First-principles data

r2SCAN+rVV10 gives Y2InTe4 (space group Fd-3m) an Y 4d orbital occupancy per atom of 1.9, an In 5s orbital occupancy per atom of 1.4, an occupied In 5s band center relative to the Fermi level of -5.50 eV, an In 5p orbital occupancy per atom of 1.5, a Te 5s orbital occupancy per atom of 1.7 and an occupied Te 5s band center relative to the Fermi level of -11.67 eV. r2SCAN+rVV10 predicts that Cs₂RbAg₃P₂ (space group R3̄m, no. 166) has a P 3p orbital occupancy per atom of 4.4 and a VBM-referenced center of mass of the occupied P 3p partial DOS of -1.26 eV. DFT (r2SCAN) predicts that Ta₂RuPt₆ (space group C2/m, no. 12) has a Ta 5d orbital occupancy per atom of 3.8, an occupied Ta 5d band center relative to the Fermi level of -3.62 eV, a Ru 4d orbital occupancy per atom of 7.3, an occupied Ru 4d band center relative to the Fermi level of -2.79 eV, a Pt 5d orbital occupancy per atom of 8.9 and an occupied Pt 5d band center relative to the Fermi level of -3.84 eV. DFT (r2SCAN) predicts that RbKIn₂O₂ (space group Cm, no. 8) has an In 5p orbital occupancy per atom of 1.2, a VBM-referenced center of mass of the occupied In 5p partial DOS of -2.38 eV, an O 2p orbital occupancy per atom of 5.0 and a VBM-referenced center of mass of the occupied O 2p partial DOS of -3.49 eV. DFT (r2SCAN) gives SnSbO₂Br (space group Cmcm, no. 63) a Sb 5p orbital occupancy per atom of 1.5, a VBM-referenced center of mass of the occupied Sb 5p partial DOS of -4.40 eV, an O 2p orbital occupancy per atom of 5.0, a VBM-referenced center of mass of the occupied O 2p partial DOS of -4.36 eV, a Br 4p orbital occupancy per atom of 5.5 and a VBM-referenced center of mass of the occupied Br 4p partial DOS of -2.29 eV. r2SCAN+rVV10 gives C₄H₈F₄MoN₂O₄Zn (space group P3₁21, no. 152) a Mo 4d orbital occupancy per atom of 3.2, a VBM-referenced center of mass of the occupied Mo 4d partial DOS of -4.81 eV, a C 2p orbital occupancy per atom of 2.8, a VBM-referenced center of mass of the occupied C 2p partial DOS of -5.08 eV, an O 2p orbital occupancy per atom of 4.8 and a VBM-referenced center of mass of the occupied O 2p partial DOS of -3.36 eV. DFT (r2SCAN) predicts that Bi₃O₄Cl (space group C2/c, no. 15) has a Cl 3p orbital occupancy per atom of 5.6 and a VBM-referenced center of mass of the occupied Cl 3p partial DOS of -1.94 eV. DFT (r2SCAN) gives Mg₃GaAs₃ (space group Pnma, no. 62) a Ga 4s orbital occupancy per atom of 1.1, a VBM-referenced center of mass of the occupied Ga 4s partial DOS of -7.67 eV, a Ga 4p orbital occupancy per atom of 2.1, an As 4s orbital occupancy per atom of 1.7, a VBM-referenced center of mass of the occupied As 4s partial DOS of -10.64 eV and an As 4p orbital occupancy per atom of 4.5. DFT (r2SCAN) gives Fe2Ni9Zn (space group P4/mmm) a Fe 3d orbital occupancy per atom of 6.6, an occupied Fe 3d band center relative to the Fermi level of -3.65 eV, a Ni 3d orbital occupancy per atom of 8.8, an occupied Ni 3d band center relative to the Fermi level of -2.25 eV, a Zn 3d orbital occupancy per atom of 10 and an occupied Zn 3d band center relative to the Fermi level of -7.32 eV. DFT (r2SCAN) predicts that Ca₃La₂Sb₃O₁₄ (space group C2/m, no. 12) has a La 5d orbital occupancy per atom of 1.1, an occupied La 5d band center relative to the Fermi level of -1.98 eV, a La 4f orbital occupancy per atom of 0.2, an occupied La 4f band center relative to the Fermi level of -0.96 eV, a Sb 5s orbital occupancy per atom of 0.7 and an occupied Sb 5s band center relative to the Fermi level of -7.60 eV. DFT (r2SCAN) gives Sr2Ag6InGa (space group C2/m) an Ag 4d orbital occupancy per atom of 9.8, an occupied Ag 4d band center relative to the Fermi level of -5.04 eV, an In 5s orbital occupancy per atom of 1.5, an occupied In 5s band center relative to the Fermi level of -5.81 eV, an In 5p orbital occupancy per atom of 3.0 and an occupied In 5p band center relative to the Fermi level of -2.07 eV. r2SCAN+rVV10 gives Tl₉InTe₆ (space group I4/m, no. 87) a Te 5s orbital occupancy per atom of 1.7, an occupied Te 5s band center relative to the Fermi level of -10.77 eV, a Te 5p orbital occupancy per atom of 4.3 and an occupied Te 5p band center relative to the Fermi level of -2.12 eV. DFT (r2SCAN) gives K₄V(CN)₆ (space group P2₁/c, no. 14) a K 3p orbital occupancy per atom of 6.0, a VBM-referenced center of mass of the occupied K 3p partial DOS of -13.45 eV, a V 3d orbital occupancy per atom of 3.7, a VBM-referenced center of mass of the occupied V 3d partial DOS of -1.35 eV, a C 2p orbital occupancy per atom of 2.5 and a VBM-referenced center of mass of the occupied C 2p partial DOS of -4.21 eV. DFT (r2SCAN) gives TaNbNiRh (space group P4mm, no. 99) a Rh 4d orbital occupancy per atom of 8.3 and an occupied Rh 4d band center relative to the Fermi level of -3.10 eV. r2SCAN+U gives KNa₂CoO₄ (space group I4̄2m, no. 121) a K 3p orbital occupancy per atom of 6.0, a VBM-referenced center of mass of the occupied K 3p partial DOS of -11.91 eV, a Co 3d orbital occupancy per atom of 6.7, a VBM-referenced center of mass of the occupied Co 3d partial DOS of -4.92 eV, an O 2p orbital occupancy per atom of 5.0 and a VBM-referenced center of mass of the occupied O 2p partial DOS of -1.84 eV. DFT (r2SCAN) predicts that Ag₄SnP₁₀ (space group R3m, no. 160) has an Ag 4d orbital occupancy per atom of 9.8, an occupied Ag 4d band center relative to the Fermi level of -4.82 eV, a Sn 5s orbital occupancy per atom of 1.6, an occupied Sn 5s band center relative to the Fermi level of -7.61 eV, a Sn 5p orbital occupancy per atom of 2.3 and an occupied Sn 5p band center relative to the Fermi level of -3.90 eV. DFT (r2SCAN) gives CaIn(BO₃)₂ (space group R3̄, no. 148) an In 5s orbital occupancy per atom of 0.5, an occupied In 5s band center relative to the Fermi level of -5.64 eV, an In 5p orbital occupancy per atom of 0.7, an occupied In 5p band center relative to the Fermi level of -4.03 eV, a B 2p orbital occupancy per atom of 1.0 and an occupied B 2p band center relative to the Fermi level of -4.17 eV. DFT (r2SCAN) gives Nb₂VFe (space group P4/mmm, no. 123) a Nb 4d orbital occupancy per atom of 4.4, an occupied Nb 4d band center relative to the Fermi level of -2.19 eV, a V 3d orbital occupancy per atom of 4.0, an occupied V 3d band center relative to the Fermi level of -1.36 eV, a Fe 3d orbital occupancy per atom of 6.8 and an occupied Fe 3d band center relative to the Fermi level of -2.08 eV. DFT (r2SCAN) predicts that Mg₂ZrRh₄Ga (space group P4/mmm, no. 123) has a Ga 4p orbital occupancy per atom of 2.5 and an occupied Ga 4p band center relative to the Fermi level of -3.53 eV. DFT (r2SCAN) predicts that Gd₄RhIn (space group F4̄3m, no. 216) has a Gd 5d orbital occupancy per atom of 2.1, an occupied Gd 5d band center relative to the Fermi level of -1.56 eV, a Gd 4f orbital occupancy per atom of 7.0, an occupied Gd 4f band center relative to the Fermi level of -5.41 eV, a Rh 4d orbital occupancy per atom of 8.4 and an occupied Rh 4d band center relative to the Fermi level of -2.64 eV. DFT (r2SCAN) gives SrPdAgAs₂ (space group P4/nmm, no. 129) a Pd 4d orbital occupancy per atom of 9.2, an occupied Pd 4d band center relative to the Fermi level of -3.74 eV, an Ag 4d orbital occupancy per atom of 9.8, an occupied Ag 4d band center relative to the Fermi level of -4.78 eV, an As 4s orbital occupancy per atom of 1.8 and an occupied As 4s band center relative to the Fermi level of -11.08 eV. r2SCAN+U predicts that Ca₃Ni₂O₇ (space group Cmc2₁, no. 36) has a Ni 3d orbital occupancy per atom of 8.0, an occupied Ni 3d band center relative to the Fermi level of -3.69 eV, an O 2p orbital occupancy per atom of 5.1 and an occupied O 2p band center relative to the Fermi level of -2.11 eV. r2SCAN+rVV10 predicts that K₂Li₂SnTe₄ (space group Fmm2, no. 42) has a K 3p orbital occupancy per atom of 6.0, a VBM-referenced center of mass of the occupied K 3p partial DOS of -13.84 eV, a Sn 5s orbital occupancy per atom of 1.4, a VBM-referenced center of mass of the occupied Sn 5s partial DOS of -7.48 eV, a Sn 5p orbital occupancy per atom of 2.3 and a Te 5s orbital occupancy per atom of 1.8. DFT (r2SCAN) gives Pb8Y6OF32 (space group R-3) a Pb 6s orbital occupancy per atom of 1.9, a VBM-referenced center of mass of the occupied Pb 6s partial DOS of -5.18 eV, a Pb 6p orbital occupancy per atom of 0.7, a VBM-referenced center of mass of the occupied Pb 6p partial DOS of -3.90 eV, an Y 4d orbital occupancy per atom of 0.9 and a VBM-referenced center of mass of the occupied Y 4d partial DOS of -4.24 eV. DFT (r2SCAN) gives EuSc₂O₄ (space group Fd3̄m, no. 227) an O 2p orbital occupancy per atom of 4.9 and a VBM-referenced center of mass of the occupied O 2p partial DOS of -5.49 eV. DFT (r2SCAN) predicts that Sc₃Pd₄Ge₂Si₂ (space group Immm, no. 71) has a Sc 3d orbital occupancy per atom of 1.8, an occupied Sc 3d band center relative to the Fermi level of -2.17 eV, a Pd 4d orbital occupancy per atom of 9.2, an occupied Pd 4d band center relative to the Fermi level of -4.03 eV, a Ge 4s orbital occupancy per atom of 1.4 and an occupied Ge 4s band center relative to the Fermi level of -9.00 eV. DFT (r2SCAN) gives Co2NiZn (space group P4mm) a Co 3d orbital occupancy per atom of 7.8, an occupied Co 3d band center relative to the Fermi level of -2.81 eV, a Ni 3d orbital occupancy per atom of 8.9, an occupied Ni 3d band center relative to the Fermi level of -2.13 eV, a Zn 3d orbital occupancy per atom of 10 and an occupied Zn 3d band center relative to the Fermi level of -7.63 eV. DFT (r2SCAN) gives ScCo₂Ga₃ (space group Cmcm, no. 63) a Sc 3d orbital occupancy per atom of 1.8, an occupied Sc 3d band center relative to the Fermi level of -2.00 eV, a Co 3d orbital occupancy per atom of 8.0, an occupied Co 3d band center relative to the Fermi level of -1.82 eV, a Ga 4s orbital occupancy per atom of 1.1 and an occupied Ga 4s band center relative to the Fermi level of -6.97 eV. r2SCAN+rVV10 gives CsCmS4 (space group P4/nbm) a Cs 5p orbital occupancy per atom of 6.0, a VBM-referenced center of mass of the occupied Cs 5p partial DOS of -8.83 eV, a per-atom curium 6d orbital population (occupied states) of 2.0, a per-atom curium 5f orbital population (occupied states) of 7.1, a centroid of the occupied Cm 5f PDOS (VBM set to zero) of -2.89 eV and a S 3p orbital occupancy per atom of 4.5. r2SCAN+U gives SrFeF5 (space group Immm) a Fe 3d orbital occupancy per atom of 5.5, a VBM-referenced center of mass of the occupied Fe 3d partial DOS of -5.15 eV, a F 2p orbital occupancy per atom of 5.7 and a VBM-referenced center of mass of the occupied F 2p partial DOS of -2.16 eV. DFT (r2SCAN) gives Mg₂VPt₉ (space group P4/mmm, no. 123) a V 3d orbital occupancy per atom of 3.8, an occupied V 3d band center relative to the Fermi level of -2.49 eV, a Pt 5d orbital occupancy per atom of 9.0 and an occupied Pt 5d band center relative to the Fermi level of -3.54 eV. DFT (r2SCAN) gives AlTi₄S₈ (space group F4̄3m, no. 216) an Al 3p orbital occupancy per atom of 1.5, a Ti 3d orbital occupancy per atom of 2.7, an occupied Ti 3d band center relative to the Fermi level of -3.14 eV, a S 3p orbital occupancy per atom of 4.7 and an occupied S 3p band center relative to the Fermi level of -3.80 eV.